With LDA, we obtain for polar orthorhombic (Pca21) HfO2 with Gd on 12.5% of the cation sites and compensating vacancies on 3.12% of the O sites ((001) film at -2% biaxial strain, one quasi-random Hf28Gd4O62 cell, uniform polarization reversal with oxygen crossing the cation planes, through Pbcm) (remark: not checked against measurements) a transition-state energy for polarization switching, relative to the initial polar state of 185.5 meV per formula unit, a ΔE(reversed − initial), same dopant site occupancy of 25.1 meV per formula unit and a P<sub>s</sub> along c (ΔP/2) of 72.9 μC cm⁻².
Calculations on PtAl<sub>2</sub> (Fm-3m) (C1 (fluorite) structure, fully relaxed tensile deformation in the [211] direction) with r2SCAN yield a deformation energy ΔE at 1% strain in tension of 0.7 meV per atom, a deformation energy ΔE at 2.5% strain in tension of 4.1 meV per atom, a deformation energy ΔE at 5% strain in tension of 15.8 meV per atom and a deformation energy ΔE at 6.2% strain in tension of 24.1 meV per atom.
Calculations on the reaction cyclo[CH2CH2CHCHCH]* → CpH* + H* on Rh(100) with harmonic transition-state theory on rev-vdW-DF2 (remark: this method missed its lab check on barriers) yield a base-10 logarithm of the forward reaction rate constant in s⁻¹ at 200 °C of 11.5, a base-10 logarithm of the forward reaction rate constant in s⁻¹ at 300 °C of 11.6, a base-10 logarithm of the forward reaction rate constant in s⁻¹ at 400 °C of 11.8 and a log10 of the reverse rate constant in s⁻¹ at 300 °C, per site at unit coverages of 6.1.
Calculations on a Ga atom (neighbours O at 1.78, 1.85, 1.86 and 1.88 Å; nearest metal Ga at 3.05 Å; 2.3 Å from the defect) at an O vacancy with two H 3.8 and 4.0 Å away (charge +1; as unbonded H and H on metal; the missing O was bonded to 3 Ga; the metals nearest to the vacant site are Ga at 1.7 Å, Ga at 2.1 Å, Ga at 2.5 Å, Ga at 3.0 Å and Ga at 3.4 Å) in amorphous Ga-Zn mixed oxide with a molar Ga-to-Zn ratio of 5:1 with HSE06 on r2SCAN geometries (remark: a learned potential made the glass; this method's Ga and In couplings were 30 to 70% too small in two measured radicals; the isotropic part lacks core polarization; this form is never the stable one in HSE06) yield a Fermi contact term of the ⁶⁹Ga nucleus of -105 MHz, a gallium-69 principal hyperfine value of least magnitude of -100 MHz, an intermediate-magnitude principal value of the ⁶⁹Ga hyperfine tensor of -107 MHz and a ⁶⁹Ga hyperfine coupling A<sub>zz</sub> (largest-magnitude principal value) of -109 MHz.
Calculations on an α-In2Se3-type monolayer of Al2Se3 (uniform polarization reversal at fixed lattice) with r2SCAN (remark: not checked against measurements) yield a ΔE<sub>sw</sub> of 173.68 meV per 5-atom cell.
Calculations on a shorted capacitor of polar (Pca21) Hf0.5Zr0.5O2 (001) on Ti-ended TiN(111) and under Ta(110) (8 cation planes thick, ordered alloy, rock-salt TiN and bcc Ta strained to fit the film, abrupt single-domain model, polarization counted from cubic fluorite, polarized toward the top interface, at the interface that the polarization points away from) with r2SCAN+rVV10 (remark: not checked against measurements) yield a density of atomic contacts across the interface between film-side O and electrode-side Ti of 22.7 per nm², a shortest contact distance between film O and electrode Ti atoms of 2.08 Å, an average length of interfacial contacts between O atoms of the film and Ti atoms of the electrode of 2.15 Å, a density of atomic contacts across the interface between film-side Zr and electrode-side Ti of 12.6 per nm², a shortest contact distance between film Zr and electrode Ti atoms of 2.93 Å and an average length of interfacial contacts between Zr atoms of the film and Ti atoms of the electrode of 3.43 Å.
Calculations on the aqueous cleavage of the Si-Si bond of SiH(OSiH3)(SiH3)-SiH3 (a cluster model of silicon's native oxide) by F⁻ with NH4⁺ (direct reaction with 1 molar preassociated etchant, no adduct formed, 3 added explicit waters, not the lowest path identified) with PBE0-D3(BJ)/SMD//B3LYP-D4 (remark: this method missed its lab check) yield a ΔG‡(25 °C, largest rise from reactants or any earlier minimum) of 77.8 kJ mol⁻¹.
With ωB97M-V/SMD//B3LYP-D4 with no outer waters, we obtain for the aqueous conversion of [Sn(C3H2O4)(OH)]⁻ (distorted trigonal pyramidal, singlet, ligand bound by 2 carboxyl O) to [Sn(C3H3O4)(OH)2]⁻ (trigonal pyramidal, singlet, ligand bound by 1 carboxyl O, protonated at carboxyl O) (balanced by liquid water; ligand, in any protonation state: malonate) (remark: not checked against measurements) a ΔG° at 25 °C of 33.3 kJ mol⁻¹.
With r2SCAN+rVV10, we obtain for one Nb atom on free-standing monolayer 1H-MoS2 with Nb in place of one Mo (at its final position after adsorption) a QTAIM charge of Nb of 1.11 e, a Hirshfeld spin moment of Nb of 2.68 μB, a total spin moment of the cell of 4 μB, a distance of closest approach between Nb and S atoms of 2.41 Å and a smallest Nb···Nb distance of 3.05 Å.
With HSE06 on r2SCAN+rVV10 geometries, we obtain for an α-In<sub>2</sub>Se<sub>3</sub>-type monolayer of In<sub>2</sub>SSe<sub>2</sub> (S-In-Se-In-Se from the bottom) (polar form = fourfold metal below, reversed form = fourfold metal above, evaluated at the polar form's lattice) (remark: not checked against measurements) an electrostatic potential offset of the upper vacuum from the lower vacuum of 1.620 V.
Calculations on the reaction CC(O)CCO* → CC(C)O* + CO* on Ir(100) with harmonic transition-state theory on r2SCAN+rVV10//rev-vdW-DF2 (remark: the same calculation in rev-vdW-DF2 missed its lab check on barriers) yield a base-10 logarithm of the forward reaction rate constant in s⁻¹ at 200 °C of 9.4, a base-10 logarithm of the forward reaction rate constant in s⁻¹ at 300 °C of 10.1, a base-10 logarithm of the forward reaction rate constant in s⁻¹ at 400 °C of 10.5 and a log10 of the reverse rate constant in s⁻¹ at 300 °C, per site at unit coverages of 2.0.
Calculations on the uncharged aqueous species [Ge(C<sub>7</sub>H<sub>5</sub>O<sub>3</sub>)(OH)<sub>3</sub>(H<sub>2</sub>O)] (trigonal bipyramidal, singlet, ligand bound by 1 carboxyl O, protonated at phenolic O; ligand, in any protonation state: salicylate) with ωB97M-V/SMD//B3LYP-D4 with no outer waters yield an E<sub>HOMO</sub> of -8.756 eV, an ε<sub>LUMO</sub> (orbital may be diffuse) of 0.501 eV, a continuum solvation energy of -128.0 kJ mol⁻¹ and a total dipole moment of 10.69 D.
Calculations on P<sub>i</sub> migration in NiSi (Pnma) (P replacing Si at rest, the Si atom expelled, D along [001] (slowest direction)) with r2SCAN+rVV10 + harmonic transition-state theory on rescaled r2SCAN geometries and vibrations (remark: not checked against measurements; the lowest interstitial has a host atom off its site, which may take a high barrier to reach; in the undisturbed crystal it would dissolve less, bind to vacancies much more strongly and perhaps move faster; one saddle of the network is mostly a move of host atoms, with an assumed prefactor; most of the impurity would be trapped at vacancies, so a measured diffusivity would be lower; reaching this path from the most stable site may cost more) yield a base-10 logarithm of the diffusivity D (m²/s) at 100 °C of -32.0, a base-10 logarithm of the diffusivity D (m²/s) at 400 °C of -20.6, a base-10 logarithm of the diffusivity D (m²/s) at 800 °C of -15.5, an activation energy for diffusion from the Arrhenius slope at 400 °C of 1.88 eV and a log10 D<sub>0</sub> (D<sub>0</sub> in m²/s, T = 400 °C) of -6.6.
Calculations on a Si dangling bond (backed by three Si, a centre of the Pb family) with added S near the interface of SiO<sub>2</sub>/Si(001) (model 3) (0.9 Å deep in Si, measured from interface 1) with HSE06 (remark: one site in one model; the passivant also bonds to other atoms; its rebonding leaves an atom further out short of a bond; this method missed its lab check) yield an isotropic Si-29 hyperfine coupling constant of the atom with the largest spin density, charge state 0 of -193.3 MHz.
Calculations on gaseous SiF3(OSiMe3) (name: trifluoro(trimethylsiloxy)silane) with binary-encounter-Bethe (BEB) theory on G0W0 levels//ωB97X-D3(BJ) (remark: this method missed its lab check) yield a peak value of the total electron ionisation cross-section Q<sub>ion</sub> of 18.7 Å².
With PBEsol, we obtain for a single adatom of Ir on a one-layer-thick WS<sub>2</sub> sheet (remark: the same calculation in r2SCAN+rVV10 missed its lab check on metal adatoms) an atomic adsorption energy with respect to the isolated atom (negative means binding) of -3.744 eV.
With harmonic transition-state theory on optB88-vdW//rev-vdW-DF2, we obtain for CH<sub>2</sub>CCHC* → CHCCHC* + H* on Al/Cu-terminated θ-CuAl<sub>2</sub>(101) (remark: the same calculation in rev-vdW-DF2 missed its lab check on barriers; the surface itself rearranges) a base-10 logarithm of the forward reaction rate constant in s⁻¹ at 200 °C of -2.3, a base-10 logarithm of the forward reaction rate constant in s⁻¹ at 300 °C of 0.4, a base-10 logarithm of the forward reaction rate constant in s⁻¹ at 400 °C of 2.2 and a log10 of the reverse rate constant in s⁻¹ at 300 °C, per site at unit coverages of 5.0.
Calculations on the Fe<sub>Ga</sub>-In<sub>Ga</sub> complex in α-GaN (spin magnetic moments of 4 and 5 μB in charge states +1 and 0, respectively) with DD-r2SCAN + one-dimensional multiphonon theory with HSE06 coupling (remark: from an extrapolated curve; such values missed their lab check badly, and real capture can be far faster) yield a direct MPE hole capture cross section at 300 K (initial charge 0) of 1.8e-14 cm².
With r2SCAN, we obtain for an O atom (bonded to 2 Ga and 1 Zn; 3.33 Å from the defect) at interstitial H (charge -1; as H on metal; nearest metals Ga at 1.6 Å, Zn at 1.8 Å, Ga at 3.0 Å, Ga at 3.1 Å and Ga at 3.2 Å) in amorphous Ga-Zn oxide (Ga:Zn = 2:1) (remark: such values missed their lab check; a learned potential made the glass; usually not the lowest form at this charge; includes a lasting rearrangement of the glass; the sign means little, as η is near 1) a ¹⁷O quadrupolar coupling constant C_Q of 2.94 MHz and a η<sub>Q</sub> of 0.97.
With rev-vdW-DF2, we obtain for the reaction Ru(C2H5)Cp(CO)2* → RuCp(CO)2* + C2H5* on Ru(0001) precovered with 5.0 C2H5 per nm² (1.59 nm² cell) (remark: the layer rearranges into a higher form than its reference, and a lower one may exist; the search may have missed a lower arrangement of the layer) a stretched Ru-C bond length in the TS geometry (bond breaking) of 3.13 Å, an imaginary frequency of the transition state (magnitude, rigid slab) of 189 1/cm, a net QTAIM charge on the adsorbate in the transition state of -1.07 e and a zero-point energy correction to the forward activation energy of -0.11 eV.
With r2SCAN, we obtain for a Zn atom (bonded to 4 O at 1.92 to 2.15 Å) in amorphous Ga-Zn mixed oxide with a molar Ga-to-Zn ratio of 1:1 (non-defective cell, melt-quench realization 3) (remark: such values missed their lab check; a learned potential made the glass) a ⁶⁷Zn quadrupole coupling C_Q (eQV_zz/h) of -23.6 MHz and a η<sub>Q</sub> of 0.89.
With r2SCAN-D4//ωB97X-D3(BJ), we obtain for the reactant complex of the gas-phase protolysis MoH2Cp2 + CH3CH2OH → MoH(CH3CH2O)Cp2 + H2 (calculated as a singlet) (remark: not checked against measurements) a H<sub>rel</sub> (298 K, separated reactants as zero) of -29.8 kJ mol⁻¹.
With r2SCAN, we obtain for interstitial H in amorphous In-Sn-Zn oxide (In:Sn:Zn = 1:1:1) (150-atom sample no. 1) (remark: a learned potential made the glass; not checked against measurements; the RPA puts such levels lower in energy) a depth of the (+1/-1) level below the conduction band edge with each charge state at its most stable site and only the hydride counted at -1 of -1.48 eV.
With PBEsol, we obtain for P on O's site in monoclinic HfO2 (P21/c) (threefold O site, charge -1, P relaxed off the site) a closest P···Hf contact distance among Hf atoms adjacent to P or to its site before relaxation of 2.39 Å, a stretching constant k(P–Hf) for the nearest Hf among atoms neighboring P or its starting site of 10.7 eV/Å², a 2nd shortest P–Hf distance, counting neighbors of P and of its unrelaxed position of 2.39 Å, a spring constant for stretching between phosphorus and the 2nd closest hafnium atom adjacent to it or to its initial position of 11.9 eV/Å², a distance r(P–Hf) to the 3rd nearest of the Hf atoms adjacent to P or to its site before relaxation of 2.58 Å and a longitudinal spring constant between phosphorus and its 3rd nearest hafnium atom among the neighbors of its relaxed and initial positions of 4.5 eV/Å².